Simulation summary

| Compound | Space group | Method | Formation energy [eV per atom] |
|---|---|---|---|
| RuCoIrPdSi8 | Pmm2 | PBEsol | -0.46 |